DFT results

At the r²SCAN+SOC level, rhombohedral BaSrRhGe [R3m, #160] shows a density of states within about 0.2 eV of the Fermi level of 0.995 states/eV per atom.

At the MS-PBEl level, the tetragonal Mg3Si2(100) surface [P4_32_12, #96] (7.8 Å film) shows a density of states within about 0.2 eV of the Fermi level of 0.168 states/eV per atom.

At the PBEsol level, the hexagonal Ni6Ge2Si(10-10) surface [P-62m, #189] (11.1 Å film) shows a density of states within about 0.2 eV of the Fermi level of 0.562 states/eV per atom.

At the r2SCAN level, cubic Ca2AuGa [Fm-3m, #225] shows a density of states within about 0.2 eV of the Fermi level of 0.546 states/eV per atom and a mean Fermi velocity of 8.227 10⁵ m/s.

According to r2SCAN, the (11-20) surface of SrYAu2Zn2 [P-3m1] (4.5 Å film) (remark: doubtful) has a density of states within about 0.2 eV of the Fermi level of 0.805 states/eV per atom.

According to r2SCAN, rock-salt thorium monocarbide [Fm-3m, #225] has a density of states within about 0.2 eV of the Fermi level of 0.394 states/eV per atom and a mean Fermi velocity of 4.326 10⁵ m/s.

At the PBEsol level, hexagonal FeNiGe (remark: not the ground state) shows a density of states within about 0.2 eV of the Fermi level of 1.040 states/eV per atom, a spin polarisation near the Fermi level of -53.51 % and a largest spin moment on one atom of 2.096 μB.

According to HSE06, the orthorhombic MgY2(001) surface [Cmcm, #63] (13.5 Å film) has a density of states within about 0.2 eV of the Fermi level of 1.030 states/eV per atom.

According to r²SCAN+SOC, the monoclinic Ti3InN(100) surface [C2/m, #12] (13.3 Å film) has a density of states within about 0.2 eV of the Fermi level of 0.790 states/eV per atom.

At the PBEsol level, the hexagonal FeCoSi(10-10) surface [P-62m, #189] (20.3 Å film) shows a density of states within about 0.2 eV of the Fermi level of 0.992 states/eV per atom, a spin polarisation near the Fermi level of -60.86 % and a largest spin moment on one atom of 2.369 μB.

According to SOGGA, the tetragonal MgHf4Zr5(101) surface [P4/mmm, #123] (9.3 Å film) has a density of states within about 0.2 eV of the Fermi level of 1.468 states/eV per atom.

At the r2SCAN level, the (11-20) surface of RbPdF6 [R-3m] (7.7 Å film) shows a density of states within about 0.2 eV of the Fermi level of 1.537 states/eV per atom.

According to HSE06, the hexagonal ordered Mg2PtIn0.5Al0.5(11-20) surface [P-6m2, #187] (6.7 Å film) has a density of states within about 0.2 eV of the Fermi level of 0.428 states/eV per atom.

At the vdW-DF3-opt1 level, trigonal AuNiBi2 [P-3m1, #164] shows a density of states within about 0.2 eV of the Fermi level of 0.468 states/eV per atom and a mean Fermi velocity of 6.176 10⁵ m/s.

According to r2SCAN, the monoclinic ZrTi4Ir(100) surface [C2/m, #12] (16.1 Å film) has a density of states within about 0.2 eV of the Fermi level of 1.061 states/eV per atom.

According to HSE06, the tetragonal Ta2Ru3IrAl2(110) surface [P4mm, #99] (4.3 Å film) has a density of states within about 0.2 eV of the Fermi level of 0.479 states/eV per atom.

At the PBEsol level, the trigonal Pd2In3(11-20) surface [P-3m1, #164] (9.1 Å film) shows a density of states within about 0.2 eV of the Fermi level of 0.403 states/eV per atom.

At the HSE06 level, the tetragonal Sc5Ru4In(101) surface [P4/mmm, #123] (9.4 Å film) (remark: doubtful) shows a density of states within about 0.2 eV of the Fermi level of 0.543 states/eV per atom.

At the r2SCAN level, tetragonal Hf2Pt3 [I4/mmm, #139] shows a density of states within about 0.2 eV of the Fermi level of 0.428 states/eV per atom.

According to rVV10, monoclinic ordered HfSe0.5Te1.5 [Pm, #6] has a density of states within about 0.2 eV of the Fermi level of 0.194 states/eV per atom, a shear modulus (Hill average) of 19.20 GPa, a Young's modulus (Hill average) of 47.18 GPa and a Poisson's ratio (Hill average) of 0.229.

At the r²SCAN+SOC level, Ta5W4Zn [P4/mmm] shows a density of states within about 0.2 eV of the Fermi level of 0.638 states/eV per atom.

At the r2SCAN level, the (100) surface of ZnAl [P4/nmm] (9.8 Å film) (remark: doubtful) shows a density of states within about 0.2 eV of the Fermi level of 0.284 states/eV per atom.

At the MGGAC level, the monoclinic In2Al(001) surface [C2/c, #15] (6.7 Å film) shows a density of states within about 0.2 eV of the Fermi level of 0.350 states/eV per atom.

According to PBEsol, the (100) surface of Ti2Nb5Mo [I4/mmm] (4.6 Å film) has a density of states within about 0.2 eV of the Fermi level of 1.365 states/eV per atom.

According to PBEsol, the tetragonal PrCoGe(100) surface [P4/nmm, #129] (6.1 Å film) has a density of states within about 0.2 eV of the Fermi level of 2.795 states/eV per atom and a largest spin moment on one atom of 2.109 μB.

At the rev-vdW-DF2 level, the hexagonal TiAg2(10-11) surface [P6/mmm, #191] (4.5 Å film) shows a density of states within about 0.2 eV of the Fermi level of 1.125 states/eV per atom.

At the AM05 level, the trigonal La2Pt3PdSn2(11-20) surface [P3m1, #156] (11.5 Å film) shows a density of states within about 0.2 eV of the Fermi level of 0.695 states/eV per atom.

At the PBEsol level, the tetragonal WPt3Cu2(110) surface [P4/mmm, #123] (7.8 Å film) shows a density of states within about 0.2 eV of the Fermi level of 0.708 states/eV per atom.

According to r²SCAN+SOC, the (11-20) facet of trigonal Y2C (diyttrium carbide) [P-3m1, #164] (7.1 Å film) has a density of states within about 0.2 eV of the Fermi level of 0.492 states/eV per atom.

According to HSE06, a (001) film of LaIrGe2 (about 9 Å thick, with Pt for the outermost Ir) has a density of states within about 0.2 eV of the Fermi level of 0.334 states/eV per atom.

At the PBEsol level, hexagonal YPtNi [P-62m, #189] shows a density of states within about 0.2 eV of the Fermi level of 0.557 states/eV per atom, a shear modulus (Hill average) of 50.40 GPa, a Young's modulus (Hill average) of 135.5 GPa, an elastic constant C11 of 211.4 GPa, an elastic constant C12 of 121.0 GPa and an elastic constant C13 of 108.3 GPa.

According to BLYP, tetragonal Pt2CuIn [I4/mmm, #139] has a density of states within about 0.2 eV of the Fermi level of 0.274 states/eV per atom and a mean Fermi velocity of 9.733 10⁵ m/s.